With r2SCAN+rVV10, we obtain for the reaction NH2* + AcOH → OAc* + NH3 (AcOH = acetic acid) on a-Si3N4 with an areal density of 4.3 per nm² for NH2 and 4.3 per nm² for NH (supercell area of 1.16 nm²) (remark: this method missed its lab check on barriers; an unconfirmed saddle; its edge-sharing tetrahedra may be unusually reactive; one patch of a glass that a learned potential made; the slab has a lower form) an E_TS − E_IS, with the adsorbed state as initial state (IS) of 0.77 eV and an apparent activation energy relative to the separated reactants of -0.25 eV. Calculations on the reaction Si-O + H2 → Si-H + H-O of one molecule with one Si-O bond in H-containing amorphous SiOCN (11 at.% H, simulated as Si40O40N18C10H14) (for the bond with the lowest-lying transition state identified) with PBE0-D3(BJ) on r2SCAN+rVV10 geometries (remark: barely checked against measurements; the glass is a bond-switching model; probably about 0.2 eV too low, to judge by coupled cluster on molecules) yield an E_TS − E(lowest state of the molecule beside the bond) of 1.79 eV.